DFT results

Task: estimate the r2SCAN result for an O vacancy in cubic Y2O3 (net spin moment: 1 μB for charge +1, 0 μB for charge 0) (remark: such values missed their lab check).
Answer: E_rel (q = +1, from the q = 0 geometry) 0.73 eV, HR factor, q = +1, starting at the q = 0 geometry 16, effective phonon energy ħΩ in charge state +1, along the +1/0 configuration coordinate 37 meV, E_rel (q = 0, from the q = +1 geometry) 0.70 eV, HR factor, q = 0, starting at the q = +1 geometry 15 and effective phonon energy ħΩ in charge state 0, along the +1/0 configuration coordinate 36 meV

Task: estimate the transition-state theory on HSE06-D3(BJ)//r2SCAN+rVV10 result for the reaction O-H* + GaMe3 → O-GaMe2* + CH4 (GaMe3 = trimethylgallium) on a-SiO2 with an OH site density of 4.1 sites/nm² (A = 1.45 nm², P = 10 Pa) (remark: r2SCAN+rVV10 missed its lab check on sticking probabilities; one patch of a glass that a learned potential made; the slab has a lower form).
Answer: activation energy for reaction out of the adsorbed state from the Arrhenius equation at 250 °C 0.24 eV, common logarithm of the forward reaction rate coefficient (per second, from the adsorbed state) at 250 °C 10.4, log10 of the rate constant of the reverse reaction in s⁻¹ at 250 °C -1.5 and log10 of the reactive sticking coefficient at 250 °C -1.6

Task: estimate the scalar-relativistic ωB97M-V result for an isolated pair of neutral B and Zr atoms (lowest electronic state found, head-on collision, by centre-of-mass energy) (remark: not checked against measurements).
Answer: distance of closest approach at 1000 eV 0.376 Å and distance of closest approach at 3000 eV 0.2303 Å

Task: estimate the r2SCAN-D4//ωB97X-D3(BJ) result for the gas-phase reaction e + SbBr2(NH2) → SbBr(NH2) + Br⁺ + 2e (remark: not checked against measurements).
Answer: minimum energy thermochemically required for the reaction at 0 K 14.74 eV

Q: What does ωB97M-V/SMD//B3LYP-D4 give for the second transition state in the aqueous oxidation of the Si-H bond of SiH-H on an edge of a ten-atom cage cut from silicon and capped with H, as on a (100) face (a cluster model of silicon) by peracetic acid (3 further explicit waters, etchant at 1 mol/L, multistep oxidation; at this point: H-O forms, Si-H breaks, O-O breaks and H transfer)?
A: The bond order (Wiberg) of the Si–H linkage to the departing fragment is 0.66, the charge of the central Si in Knizia's intrinsic atomic orbital scheme is 0.57 e and the q_IAO(leaving H) is -0.11 e.

Q: What does HSE06 + a hydrogenic model with r2SCAN's band mass give for Sc on Mo's site in 2H-MoS2 (space group P63/mmc) (remark: less sure for a partly filled d or f shell; not checked against measurements)?
A: The (0/-1) CTL above the VBM is 0.09 eV and the (0/-1) CTL below the CBM is 1.36 eV.

Task: estimate the r2SCAN result for low-density amorphous InGaZnO4 (4.75 g/cm³) with one O atom replaced by N (O site with Ga–O = 1.82 Å and In–O = 2.07, 2.17 Å before defect formation) (remark: a learned potential made the glass; not checked against measurements, and a related check on crystals missed; one site in one model).
Answer: (+1/-1) CTL above the VBM 0.76 eV

Task: estimate the a collision-limit estimate on r2SCAN-D4//PBE0-D3(BJ) with Lindemann falloff result for the gas-phase reaction Mo(PhMe)2 → Mo(cyclo[C(CH2)CHCHCHCHCH])(PhMe) + H (remark: not checked against measurements).
Answer: log10 of the upper limit to the rate constant in s⁻¹ at 300 °C in 100 Pa of N2 -14.0

Task: estimate the CCSD(T)//ωB97X-D3(BJ) result for the gas-phase dissociative electron attachment e⁻ + HfMe2 → HfMe + CH3⁻ (remark: not checked against measurements; the spin-orbit correction may lower a closed shell slightly too much).
Answer: minimum energy thermochemically required for the reaction at 0 K 2.99 eV

Task: estimate the RPBE//rev-vdW-DF2 result for SiHCl* → SiH* + Cl* on Mo(321).
Answer: transition-state energy relative to the adsorbed reactant 0.20 eV

Task: estimate the B2GP-PLYP-D3(BJ)//ωB97X-D3(BJ) result for the gas-phase ion-pair formation e⁻ + iPr-fmd → (CH3)2CHNCHNC(CH3)2⁺ + H⁻ + e⁻ (parent molecule: the neutral radical of the N,N'-diisopropylformamidinato ligand) (remark: not checked against measurements).
Answer: minimum energy thermochemically required for the reaction at 0 K 8.92 eV

Q: What does r2SCAN give for a complex of N in an interstitial position and N in an interstitial position in 4H-SiC (space group P63mc, hexagonal) (4H polytype, charge 0, C1 symmetry, atom: the defect's N with the longer distance to its nearest C, with 2 C and 1 Si as neighbours)?
A: The highest local vibrational mode (LVM) frequency with only this atom allowed to move is 1102 1/cm, the ν̃_E (intermediate-stiffness axis, all other atoms fixed) is 771 1/cm and the single-atom vibrational frequency in the softest direction with all other atoms frozen is 349 1/cm.

Task: estimate the PBEsol result for V on Si's site in zinc-blende GeSi (space group F-43m) (ordered model, charge -1, 2 unpaired electrons) (remark: from a small supercell, whose images affect the defect strongly).
Answer: distance between V and its 4 nearest Ge neighbours 2.43 Å and V–Ge stretching force constant for the 4 nearest Ge neighbors 8.1 eV/Å²

Q: What does optB88-vdW//rev-vdW-DF2 give for atomic Cl adsorbed on Sc/Si-terminated ScSi(010) (axes c < a < b) (remark: the same calculation in rev-vdW-DF2 missed its lab check on binding energies; the program warned about an electronic state)?
A: The G_ads (harmonic), 10 Pa, 200 °C is -3.89 eV, the G_ads (harmonic), 10 Pa, 300 °C is -3.69 eV and the G_ads (harmonic), 10 Pa, 400 °C is -3.49 eV.

Task: estimate the r2SCAN result for an O vacancy near the interface of SiO2 on both polar faces of 4H-SiC (2.6 Å into a-SiO2 from interface 1, SiO2/4H-SiC(0001) (Si face), 2 Si neighbors) (remark: one site in one model; the carrier is trapped on other atoms nearby; not converged with the cell's size; the same calculation in HSE06 missed its lab check).
Answer: effective correlation energy U_eff at charge state +1 -0.74 eV

Q: What does scalar-relativistic PBE0 give for an isolated Xe⁰–Bi⁰ atom pair (lowest-energy state found, with respect to the isolated atoms) (remark: not checked against measurements)?
A: The interaction energy ΔE_int at 0.9 Å is 627.5 eV, the interaction energy ΔE_int at 1 Å is 403.4 eV and the interaction energy ΔE_int at 1.1 Å is 264.5 eV.

Task: estimate the r2SCAN result for slip by 1/3[-12-10] on (10-10) in Si (space group P63/mmc) (between atomic planes 2.21 Å apart) (remark: not checked against measurements).
Answer: unstable stacking energy, atoms relaxed only perpendicular to the fault plane 1880 mJ/m², fraction of the full slip at which the generalized stacking fault energy peaks, relaxed only along the normal 0.5 and maximum restoring stress, relaxation along the plane normal only 16.06 GPa

Task: estimate the ωB97M-V//ωB97X-D3(BJ) result for the gas-phase ion-pair formation e⁻ + GaH2(SMe) → GaH(SMe)⁺ + H⁻ + e⁻ (remark: not checked against measurements).
Answer: minimum energy thermochemically required for the reaction at 0 K 9.43 eV

Q: What does B2GP-PLYP-D3(BJ)//ωB97X-D3(BJ) give for the gas-phase dissociative electron attachment e⁻ + MoCl(NCMe)2 → Mo(NCMe)2 + Cl⁻ (NCMe: acetonitrile) (remark: not checked against measurements)?
A: The minimum energy thermochemically required for the reaction at 0 K is 0.94 eV.

Task: estimate the B2GP-PLYP-D3(BJ)//ωB97X-D3(BJ) result for the gas-phase ion-pair formation e⁻ + NiS → Ni⁺ + S⁻ + e⁻ (remark: not checked against measurements).
Answer: minimum energy thermochemically required for the reaction at 0 K 8.77 eV

Task: estimate the B2GP-PLYP-D3(BJ)//ωB97X-D3(BJ) result for the ReO(OH)⁻ + O dissociation channel of electron attachment to an isolated ReO2(OH) molecule (remark: not checked against measurements).
Answer: minimum energy thermochemically required for the reaction at 0 K 5.43 eV

Task: estimate the PBEsol result for wurtzite AlN doped with Si (6.25% of cation sites), charge-compensated by cation vacancies (2.08% of cation sites) ((0001) film, -2% biaxial strain, one Al44Si3N48 SQS) (remark: not checked against measurements).
Answer: ε11^S (static, ⊥ c) 8.18 and static dielectric constant parallel to c at constant strain, ε∥^S 9.60

Task: estimate the rev-vdW-DF2 result for the reaction AlH2(N(CH3)3)* → AlH(N(CH3)3)* + H* on Al/Rh-terminated RhAl(110) (remark: this method missed its lab check).
Answer: transition-state energy relative to the adsorbed reactant 0.07 eV

Q: What does r2SCAN+rVV10//rev-vdW-DF2 give for the elementary step star-C4(ads) → CCC(ads) + C(ads) on Ru(0001) (star-C4: three bare carbon atoms around a fourth) (remark: the same calculation in rev-vdW-DF2 missed its lab check)?
A: The transition-state energy relative to the adsorbed reactant is 0.69 eV.